Computed values

CsRbCrO3 in Cmce by PBE+U -> volume per atom 21.5 Å³/atom